Calculated properties

Calculations on Fe2Co4GaSi (R-3m) with r²SCAN+DMFT at 600 K with a fixed double counting, paramagnetic, with an assumed rate for phonons yield a dc resistivity ρ at T = 600 K (DMFT) of 184 μΩ-cm and a thermoelectric power calculated within DMFT at 600 K of -32.3 μV K⁻¹. With r²SCAN+DMFT at 600 K with a fixed double counting, paramagnetic, with an assumed rate for phonons, we obtain for DyCo12B6 (R-3m) (remark: with mostly assumed scattering) a dc resistivity ρ at T = 600 K (DMFT) of 74 μΩ-cm. Calculations on Hägg carbide (Fe5C2) with r²SCAN+DMFT at 600 K with a fixed double counting, paramagnetic, with an assumed rate for phonons yield a dc resistivity ρ at T = 600 K (DMFT) of 84 μΩ-cm and a thermoelectric power calculated within DMFT at 600 K of 0.6 μV K⁻¹. With r²SCAN+DMFT at 600 K, paramagnetic, with an assumed rate for phonons, we obtain for Ru3IrO8 (Immm) (remark: with mostly assumed scattering) a dc resistivity ρ at T = 600 K (DMFT) of 69 μΩ-cm and a thermoelectric power calculated within DMFT at 600 K of -7.5 μV K⁻¹. With r²SCAN+DMFT at 600 K, paramagnetic, with an assumed rate for phonons, we obtain for CaRuO4 (Pbcn) a dc resistivity ρ at T = 600 K (DMFT) of 3640 μΩ-cm and a thermoelectric power calculated within DMFT at 600 K of 13.9 μV K⁻¹. With r²SCAN+DMFT at 600 K with a fixed double counting, paramagnetic, with an assumed rate for phonons, we obtain for MnPd4 (I4/m) (remark: with mostly assumed scattering) a dc resistivity ρ at T = 600 K (DMFT) of 37 μΩ-cm and a thermoelectric power calculated within DMFT at 600 K of -46.7 μV K⁻¹. With r²SCAN+DMFT at 600 K with a fixed double counting, paramagnetic, with an assumed rate for phonons, we obtain for Mn6Co5Ge (Pmmm) (double counting: fixed, bands: r2scan, kelvin: 600) a dc resistivity ρ at T = 600 K (DMFT) of 144 μΩ-cm and a DMFT thermopower in the paramagnetic state at 600 K of 6 μV K⁻¹. With r²SCAN+DMFT at 600 K with a fixed double counting, paramagnetic, with an assumed rate for phonons, we obtain for Co8GaGe7 (R3) (double counting: fixed, bands: r2scan, kelvin: 600) (remark: with mostly assumed scattering) a dc resistivity ρ at T = 600 K (DMFT) of 250 μΩ-cm and a thermoelectric power calculated within DMFT at 600 K of -7.4 μV K⁻¹. With r²SCAN+DMFT at 600 K with a fixed double counting, paramagnetic, with an assumed rate for phonons, we obtain for Fe5Ir (Cmmm) a dc resistivity ρ at T = 600 K (DMFT) of 70 μΩ-cm and a DMFT thermopower in the paramagnetic state at 600 K of 2 μV K⁻¹. With r²SCAN+DMFT at 600 K with a fixed double counting, paramagnetic, with an assumed rate for phonons, we obtain for Co2GaAl (P4/mmm) (remark: with mostly assumed scattering) a dc resistivity ρ at T = 600 K (DMFT) of 45 μΩ-cm and a thermoelectric power calculated within DMFT at 600 K of 11.6 μV K⁻¹. Calculations on K2NiF4-type Ba2RuO4 (I4/mmm) with r²SCAN+DMFT at 600 K, paramagnetic, with an assumed rate for phonons yield a dc resistivity ρ at T = 600 K (DMFT) of 292 μΩ-cm. Calculations on Fe8Al2Ge (C2/m) with r²SCAN+DMFT at 600 K with a fixed double counting, paramagnetic, with an assumed rate for phonons yield a dc resistivity ρ at T = 600 K (DMFT) of 156 μΩ-cm and a DMFT thermopower in the paramagnetic state at 600 K of -8 μV K⁻¹. Calculations on Fe2Co3Ge (P-3m1) (double counting: fixed, bands: r2scan, kelvin: 600) with r²SCAN+DMFT at 600 K with a fixed double counting, paramagnetic, with an assumed rate for phonons yield a dc resistivity ρ at T = 600 K (DMFT) of 155 μΩ-cm and a thermoelectric power calculated within DMFT at 600 K of -23.1 μV K⁻¹. With r²SCAN+DMFT at 600 K with a fixed double counting, paramagnetic, with an assumed rate for phonons, we obtain for CaMn4Al8 (I4/mmm) a dc resistivity ρ at T = 600 K (DMFT) of 115 μΩ-cm. With r²SCAN+DMFT at 600 K with a fixed double counting, paramagnetic, with an assumed rate for phonons, we obtain for Fe5Ni (Cmmm) a dc resistivity ρ at T = 600 K (DMFT) of 72 μΩ-cm and a DMFT thermopower in the paramagnetic state at 600 K of -1 μV K⁻¹. With r²SCAN+DMFT at 600 K with a fixed double counting, paramagnetic, with an assumed rate for phonons, we obtain for Fe3Co5 (Cmmm) a dc resistivity ρ at T = 600 K (DMFT) of 69 μΩ-cm and a DMFT thermopower in the paramagnetic state at 600 K of 0.0 μV K⁻¹. With r²SCAN+DMFT at 600 K with a fixed double counting, paramagnetic, with an assumed rate for phonons, we obtain for Fe11Co5 (P4/mmm) a dc resistivity ρ at T = 600 K (DMFT) of 72 μΩ-cm and a thermoelectric power calculated within DMFT at 600 K of -1.4 μV K⁻¹. Calculations on DyZr3Ir2 (Pmc21) with r²SCAN+DMFT at 600 K with a fixed double counting, paramagnetic, with an assumed rate for phonons (remark: with mostly assumed scattering) yield a dc resistivity ρ at T = 600 K (DMFT) of 75 μΩ-cm and a thermoelectric power calculated within DMFT at 600 K of -6 μV K⁻¹. Calculations on Mn8Rh (I4/mmm) with r²SCAN+DMFT at 600 K with a fixed double counting, paramagnetic, with an assumed rate for phonons yield a dc resistivity ρ at T = 600 K (DMFT) of 138 μΩ-cm and a thermoelectric power calculated within DMFT at 600 K of -1 μV K⁻¹. Calculations on Mn5Ga3 (Cmmm) with r²SCAN+DMFT at 600 K with a fixed double counting, paramagnetic, with an assumed rate for phonons yield a dc resistivity ρ at T = 600 K (DMFT) of 196 μΩ-cm and a thermoelectric power calculated within DMFT at 600 K of 4.4 μV K⁻¹. With r²SCAN+DMFT at 600 K with a fixed double counting, paramagnetic, with an assumed rate for phonons, we obtain for MnFeGa (Pnma) a dc resistivity ρ at T = 600 K (DMFT) of 176 μΩ-cm and a thermoelectric power calculated within DMFT at 600 K of -1.8 μV K⁻¹. Calculations on Mn3Co4Si (R-3m) (double counting: fixed, bands: r2scan, kelvin: 600) with r²SCAN+DMFT at 600 K with a fixed double counting, paramagnetic, with an assumed rate for phonons yield a dc resistivity ρ at T = 600 K (DMFT) of 183 μΩ-cm and a thermoelectric power calculated within DMFT at 600 K of 10.6 μV K⁻¹. Calculations on MnCu4In (P63mc) with r²SCAN+DMFT at 600 K with a fixed double counting, paramagnetic, with an assumed rate for phonons yield a dc resistivity ρ at T = 600 K (DMFT) of 110 μΩ-cm and a DMFT thermopower in the paramagnetic state at 600 K of 35 μV K⁻¹. Calculations on Fe5Pd7 (C2/m) with r²SCAN+DMFT at 600 K with a fixed double counting, paramagnetic, with an assumed rate for phonons yield a dc resistivity ρ at T = 600 K (DMFT) of 108 μΩ-cm and a thermoelectric power calculated within DMFT at 600 K of -3.1 μV K⁻¹. With r²SCAN+DMFT at 600 K with a fixed double counting, paramagnetic, with an assumed rate for phonons, we obtain for Dy2Fe14Al3 (R-3m) a dc resistivity ρ at T = 600 K (DMFT) of 139 μΩ-cm. Calculations on Lu2Co2Zn (Cmmm) with r²SCAN+DMFT at 600 K with a fixed double counting, paramagnetic, with an assumed rate for phonons (remark: with mostly assumed scattering) yield a dc resistivity ρ at T = 600 K (DMFT) of 52.1 μΩ-cm and a DMFT thermopower in the paramagnetic state at 600 K of -21 μV K⁻¹. Calculations on CoOs3 (Pmmm) with r²SCAN+DMFT at 600 K with a fixed double counting, paramagnetic, with an assumed rate for phonons (remark: with mostly assumed scattering) yield a dc resistivity ρ at T = 600 K (DMFT) of 31 μΩ-cm and a thermoelectric power calculated within DMFT at 600 K of -4.9 μV K⁻¹. With r²SCAN+DMFT at 600 K with a fixed double counting, paramagnetic, with an assumed rate for phonons, we obtain for CoRu3 (Pm-3m) (remark: with mostly assumed scattering) a dc resistivity ρ at T = 600 K (DMFT) of 10 μΩ-cm and a thermoelectric power calculated within DMFT at 600 K of 1.2 μV K⁻¹. Calculations on TiCo6Ge6 (P6/mmm) with r²SCAN+DMFT at 600 K with a fixed double counting, paramagnetic, with an assumed rate for phonons (remark: with mostly assumed scattering) yield a dc resistivity ρ at T = 600 K (DMFT) of 64.7 μΩ-cm and a DMFT thermopower in the paramagnetic state at 600 K of 5 μV K⁻¹. With r²SCAN+DMFT at 600 K with a fixed double counting, paramagnetic, with an assumed rate for phonons, we obtain for Fe8Al2Si (R-3m) (double counting: fixed, bands: r2scan, kelvin: 600) a dc resistivity ρ at T = 600 K (DMFT) of 176 μΩ-cm and a DMFT thermopower in the paramagnetic state at 600 K of -15 μV K⁻¹. Calculations on MnPtAl (P-62m) with r²SCAN+DMFT at 600 K with a fixed double counting, paramagnetic, with an assumed rate for phonons yield a dc resistivity ρ at T = 600 K (DMFT) of 156 μΩ-cm and a DMFT thermopower in the paramagnetic state at 600 K of 5 μV K⁻¹. Calculations on Fe13Pt3 (Pm-3m) (double counting: fixed, bands: r2scan, kelvin: 600) with r²SCAN+DMFT at 600 K with a fixed double counting, paramagnetic, with an assumed rate for phonons yield a dc resistivity ρ at T = 600 K (DMFT) of 79 μΩ-cm and a DMFT thermopower in the paramagnetic state at 600 K of -1 μV K⁻¹.